α-alumina, Zn–H complex (Zn(Al)–H(i)), charge 0, atom: Zn with 6 O at 1.85 to 2.40 Å, part of the defect / HSE06 ΔSCF on r2SCAN geometries (remark: such values missed their lab check, which had only other elements) / Zn 2p core-level binding energy shift relative to substitutional Zn on the Al site in charge state -1: 0.89 eV
c-silicon, substitutional Fe (FeSi), charge +1, spin 3/2, about Cs symmetry, nucleus: Si with 4 Si at 2.35 to 2.38 Å, 3.92 Å from the atom with the most spin / HSE06 hybrid DFT (remark: not fully relaxed; may be spin-contaminated; not a gapped ground state in this method; sensitive to the k-mesh) / ∫(ρ↑ − ρ↓) dV over the atom's Voronoi cell: 0.006 electrons / s contribution to the site's PAW-sphere spin magnetisation: 0.002 electrons / PAW-sphere p spin population of the atom: 0.005 electrons / atomic d spin population ρd (PAW sphere): -0.001 electrons
gas-phase dissociative electron attachment e⁻ + BH2(tBu) → BH(tBu) + H⁻ / B2GP-PLYP-D3(BJ)//ωB97X-D3(BJ) (remark: not checked against measurements) / thermodynamic energy threshold E_thr at 0 K: 3.87 eV
amorphous indium zinc oxide with an atomic In:Zn ratio of 1:5, O atom (bonded to 2 In and 1 Zn at 1.99 to 2.10 Å), defect-free quenched configuration #2 / LAK on r2SCAN geometries (remark: such values missed their lab check; a learned potential made the glass) / ¹⁷O NMR quadrupolar coupling parameter C_Q: -4.25 MHz